Within r2SCAN, WMo3 [P2/m] (+2.4% uniaxial strain along [001], other dimensions held) is found to have a density of states within about 0.2 eV of the Fermi level of 0.514 states/eV per atom, a mean Fermi velocity of 7.521 10⁵ m/s and a uniaxial stress, positive in tension of 10.44 GPa.

cubic BaSnO3 [Pm-3m] was studied in LDA, where its Poisson's ratio (Hill average) equals 0.242, its longitudinal speed of sound in a polycrystal equals 6.404 km/s, its transverse speed of sound in a polycrystal equals 3.734 km/s and its elastic Debye temperature equals 515.6 K. As measured, BaSnO3 (Pm-3m) has a Poisson's ratio of 0.22 (cubic, ceramic), a longitudinal speed of sound of 6150 m/s (cubic, single crystal, 298 K), a transverse speed of sound of 3814 m/s (cubic, ceramic, about 95% dense, ultrasonic pulse-echo) and a Debye temperature of 497 K (cubic, single crystal, calorimetric, undoped, flux-grown, specific heat).